Crystal & Symmetry & System & Method & Remark & Result \\
\hline
Rh adatom on free-standing O-doped 1H-MoTe$_2$ monolayer (one upper-face Te replaced by O) & - & relaxed adsorption configuration, approached from below & r²SCAN+rVV10 & - & electrons lost by Rh according to Bader charge analysis -0.26 e; Rh magnetic moment (Hirshfeld) 0.46 Bohr magnetons; spin moment of the whole cell (N↑ − N↓) 1 Bohr magnetons; shortest Rh-Te distance 2.47 Å; shortest Rh-Mo distance 2.90 Å \\
clean (111) surface of rhodium & - & surface Rh atom (bonded to 9 Rh, and to C of the adsorbate; 0.1 Å above the adsorbate-free surface's top heavy atom) beside intact adsorbed pyridine, surface coverage 1.01 nm⁻² & r²SCAN on r²SCAN+rVV10 geometries & - & Rh Bader charge (ground state) 0.03 e; QTAIM charge of Rh in the presence of the core hole, including the hole's charge -0.09 e \\
Al & Fm-3m & cleavage through a sheet of Rh on Al sites in the (111) plane, 3.63 Rh per nm² or 1 per 4 primitive cells of the plane, neutral cell, cut between atomic planes 2.30 Å apart, with Rh on the relaxed surface after cleaving & r²SCAN & - & QTAIM atomic charge q(Rh) -2.29 e; minimum Rh-Al distance 2.546 Å; height of rhodium relative to the outermost substrate atom -0.31 Å \\
one Rh atom on free-standing pristine monolayer 1H-MoS2 & - & where it lands & r²SCAN+rVV10 & - & electrons lost by Rh according to Bader charge analysis 0.28 e; Rh magnetic moment (Hirshfeld) 0.68 Bohr magnetons; spin moment of the whole cell (N↑ − N↓) 1 Bohr magnetons; shortest Rh-S distance 2.24 Å; shortest Rh-Mo distance 2.72 Å \\
Rh on Hf's site in amorphous Hf41Si11N48 & - & mean over sites & r²SCAN & a learned potential made the glass & electrons lost by Rh according to Bader charge analysis -0.26 e; atomic volume of Rh from Bader analysis 18.9 Å³; m_Rh 0.0 Bohr magnetons; distance between Rh and the closest atom 2.16 Å \\
Rh_W substitutional defect in amorphous Ta$_{40}$W$_{35}$Si$_{25}$ & - & site-averaged & r²SCAN & a learned potential made the glass & electrons lost by Rh according to Bader charge analysis -1.19 e; atomic volume of Rh from Bader analysis 18.0 Å³; m_Rh 0.0 Bohr magnetons; distance between Rh and the closest atom 2.38 Å \\
an extra Rh atom in amorphous HfSiO4 & - & charge 0, mean over cells & r²SCAN & a learned potential made the glass & q$_{Bader}$(Rh) at the migration saddle 0.22 e; M$_{tot}$ at the migration TS 1 Bohr magnetons; nearest-neighbor distance of Rh at the transition state of migration 2.15 Å; transition-state strain energy of the glass matrix for migration 1.07 eV \\
Rh dissolved interstitially in a-SiCN:H with 39% H & - & defect charge 0, energetically preferred site of each cell, arithmetic mean over cells & r²SCAN & the glass is a bond-switching model & electrons lost by Rh according to Bader charge analysis -0.35 e; spin moment of the whole cell (N↑ − N↓) 1 Bohr magnetons \\
Rh_i in amorphous InGaZnO$_4$ & - & defect charge +3, energetically preferred site of each cell, arithmetic mean over cells & r²SCAN & a learned potential made the glass & electrons lost by Rh according to Bader charge analysis 1.34 e; spin moment of the whole cell (N↑ − N↓) 0 Bohr magnetons \\
one Rh atom on defect-free freestanding single-layer 1T-PtS$_2$ & - & at its adsorption site & r²SCAN+rVV10 & - & electrons lost by Rh according to Bader charge analysis 0.35 e; Rh magnetic moment (Hirshfeld) 0.81 Bohr magnetons; spin moment of the whole cell (N↑ − N↓) 1 Bohr magnetons; shortest Rh-S distance 2.32 Å; shortest Rh-Pt distance 2.72 Å \\
Rh_i in amorphous W$_{39}$Si$_{23}$N$_{38}$ & - & inserted into the largest voids, then relaxed, average over sites & r²SCAN & a learned potential made the glass & net atomic charge of Rh from Bader analysis, saddle point of the easiest hop -0.30 e; Bader atomic volume of Rh at the saddle point of the lowest-barrier jump 18.8 Å³; on-site magnetic moment of rhodium at the saddle point of the lowest-activation-energy hop 0.1 Bohr magnetons; nearest-neighbour distance of Rh at the saddle point of the lowest-barrier hop 2.11 Å \\
Rh on Ni's site in amorphous Ni50Zr50 & - & mean over sites & r²SCAN & a learned potential made the glass & electrons lost by Rh according to Bader charge analysis -1.90 e; atomic volume of Rh from Bader analysis 23.5 Å³; m_Rh 0.0 Bohr magnetons; distance between Rh and the closest atom 2.59 Å \\
an extra Rh atom in amorphous Al2O3 & - & charge 0, mean over cells & r²SCAN & a learned potential made the glass & q$_{Bader}$(Rh) at the migration saddle -0.20 e; M$_{tot}$ at the migration TS 1 Bohr magnetons; nearest-neighbor distance of Rh at the transition state of migration 2.11 Å; transition-state strain energy of the glass matrix for migration 2.43 eV \\
single Rh atom on free-standing monolayer 1H-MoSe$_2$ with a V_MoSe6 vacancy complex (one Mo and its six Se neighbours missing) & - & at its adsorption site & r²SCAN+rVV10 & - & electrons lost by Rh according to Bader charge analysis -0.12 e; Rh magnetic moment (Hirshfeld) 0.60 Bohr magnetons; spin moment of the whole cell (N↑ − N↓) 3 Bohr magnetons; shortest Rh-Se distance 2.38 Å; shortest Rh-Mo distance 2.48 Å \\
Rh_i in amorphous Ta$_{50}$C$_{25}$N$_{25}$ & - & inserted into the largest voids, then relaxed, average over sites & r²SCAN & a learned potential made the glass & net atomic charge of Rh from Bader analysis, saddle point of the easiest hop -0.51 e; Bader atomic volume of Rh at the saddle point of the lowest-barrier jump 17.3 Å³; on-site magnetic moment of rhodium at the saddle point of the lowest-activation-energy hop 0.0 Bohr magnetons; nearest-neighbour distance of Rh at the saddle point of the lowest-barrier hop 2.09 Å \\